1. tetragonal Ga2 Sn1 Te1 in I-42d, no. 122, S_Te defect, site fraction 1/10: HSE06 computed max. energy gap near EF 0.644 eV, computed energy gap between occupied and unoccupied states 0.644 eV
2. tetragonal Ca4 Sr3 Zn1 in P4/mmm, no. 123, neutral Ca_Sr defect (site 1 of 2), 32-site supercell, all Δμ = 0 relative to the elemental phases: r²SCAN formation energy -0.05 eV
3. cubic BaFeO3 in Pm-3m, no. 221, Se_O defect, dopant: Se, 16.7%: PBEsol DOS within ~0.4 eV of EF 0.301 states/eV per atom, spin polarization near EF -22.02 %, net magnetic moment of the simulation cell (spin only) 7.89 μB, maximum local spin moment 2.811 μB
4. VMo2 in C2/m, (001) surface, 13.1 Å film: LDA WF 5.07 eV
5. monoclinic Ba2 Ca1 In2 Sb4(010) slab in C2/m, no. 12, thickness t = 5.1 Å: HSEsol+SOC computed smallest direct gap 0.395 eV
6. tetragonal Cr1 Ta2 in I4/mmm, no. 139: PBEsol lowest zone-centre optic mode frequency (negative when imaginary) 134.9 cm⁻¹
7. rock-salt GaTe(110) slab, thickness t = 8.2 Å: PBEsol DOS within ~0.2 eV of EF 0.399 states/eV per atom
8. monoclinic As2 Ga3 In3 P2 Sb2 in C2, no. 5: GW (G₀W₀@r2SCAN) computed band gap 0.73 eV
9. hexagonal Ga2 Ru1 Sc6(10-10) slab in P-62m, no. 189, thickness t = 13.2 Å: PBEsol WF 3.37 eV
10. Cs2IrOCl5 in Cmcm, neutral Cl interstitial, 36-atom cell: PBEsol computed max. energy gap near EF 0.680 eV, computed energy gap between occupied and unoccupied states 0.498 eV
11. tetragonal As2 Cu1 Ga3 Se2 in P-4m2, no. 115: HSE06 computed max. energy gap near EF 0.958 eV, computed energy gap between occupied and unoccupied states 0.958 eV
12. hexagonal Ga1 Mg3 in P-6m2, no. 187, neutral Mg_i defect, 48-atom simulation cell: PBEsol DOS within ~0.4 eV of EF 0.392 states/eV per atom
13. Ba5Mg4In4 in C2/m: r2SCAN+SOC (remark: doubtful: it includes the strain energy of another functional's geometry) formation energy -0.37 eV atom⁻¹
14. tetragonal Mo3 Ta5 in P4/mmm, no. 123, neutral V_Mo defect (site 1 of 2), 32-atom supercell, Mo-rich conditions: PBEsol formation energy 3.10 eV
15. monoclinic Cd2 S3 Se1 Zn2 in Cm, no. 8: WC (remark: doubtful: it includes the strain energy of another functional's geometry) formation energy -0.68 eV atom⁻¹
16. In2Al6P5As3 in P3m1, neutral In vacancy (next to 4 P), 64-atom cell: optB86b-vdW (remark: doubtful: the moment doesn't fit the electron count, so bands are partly filled on this k-mesh) net magnetic moment of the simulation cell (spin only) 0.778 μB, maximum local spin moment 0.232 μB
17. CrSi in P4/nmm, neutral C interstitial, 32-atom cell: r²SCAN DOS within ~0.4 eV of EF 0.429 states/eV per atom
18. cubic N1 V3 Zn2(001) slab in P4132, no. 213, thickness t = 6.5 Å: r²SCAN nearest-neighbor distance averaged over all atoms 2.083 Å, z_max − z_min of the slab's atomic positions 5.647 Å, shortest interatomic distance d_min 1.798 Å
19. tetragonal Nb1 Zr2 in P4/nmm, no. 129, neutral Zr_Nb defect, 24-atom supercell, Nb-rich conditions: r²SCAN formation energy 0.21 eV
20. monoclinic Ag1 La8 Sn2(100) slab in C2/m, no. 12, thickness t = 9.4 Å: r²SCAN WF 3.03 eV
21. ScHfN in P3m1: rMS-RPBEl DOS within ~0.2 eV of EF 0.690 states/eV per atom, ⟨vF⟩ 2.832 10⁵ m/s
22. monoclinic Cs1 Mg1 Te2 Tl1 in C2/m, no. 12: r2SCANh computed band gap 2.15 eV
23. RbCl2F in P4/mmm, (110) surface, 14.0 Å film: r2SCAN+rVV10 ionization potential 6.38 eV
24. monoclinic S4 Sb6 Se2 Te3 in Cm, no. 8, nanosheet, thickness of 2 layers: r2SCAN+D3(BJ) computed band gap 0.50 eV